Formula & Space group & System & Method & Bulk modulus [GPa] \\
\hline
Ra$_4$Ta$_4$O$_{11}$ & P4/mmm & - & r2SCAN & 166 \\
La$_4$Mo$_2$O$_{11}$ & P4$_2$/n & - & r2SCAN+U & 133 \\
Mg$_2$ZnP$_2$ & P3m1 & - & r2SCAN+rVV10 & 73 \\
Sr$_3$Ga$_2$O$_6$ & Pa$\bar{3}$ & no spin & r2SCAN & 88 \\